First-principles data

We ran DFT-r2SCAN on SrIr [P63/mmc] and found that its volume is 27.5 A^3/atom.
We ran DFT-r2SCAN on Sc₆Si₂SbSe₃ [C2/m] and found that its Fermi-level density of states g(E_F) in the presence of SOC is 0.22 per eV per atom.
We ran r2SCAN+rVV10 on MnNaCsSe₃ [P2₁/m] and found that its E_f is -0.99 eV per atom.
When V₂GdSmO₈ [I4̄m2] is calculated with DFT-r2SCAN, the vanadium 3d occupation number per atom is 2.9, the occupied V 3d band center relative to the valence band maximum is -2.93 eV, the oxygen 2p occupation number per atom is 4.8 and the occupied O 2p band center relative to the valence band maximum is -1.86 eV.